First-principles data

At the DFT (PBEsol) level, the band of the O-H stretch of hydrogen-bonded OH2 bonded to Mg (one mode per cell) at the reacting site before the step Mg-O-H* + HfCl4 → Mg-O-HfCl3* + HCl (earlier: MgCp2 binds at O-H and loses Cp as CpH, then H2O replaces the grafted group's Cp with OH, releasing CpH) on (101)-oriented alpha-cristobalite SiO<sub>2</sub> with 4.9 Q3 Si-OH surface sites per nm² (A<sub>cell</sub> = 1.6 nm²) (remark: other bonds also changed, which the equation doesn't show) shows a mean bond length ⟨r⟩ of the stretching bonds of 1.016 angstrom.